Calculated properties

At the r2SCAN+rVV10 level, C16H20Mo6N6NiO22 in P-1 shows an energy of exfoliation of 38.6 meV Å⁻², an E_exf of 42 meV per atom, an IE (monolayer) of 4.57 eV and an electron affinity EEA of the free-standing monolayer of 2.52 eV. At the r2SCAN+rVV10 level, Sr3Sb2Te2S4 in #166 shows an energy of exfoliation of 19.0 meV Å⁻², an E_exf of 27 meV per atom and an IE (monolayer) of 5.53 eV.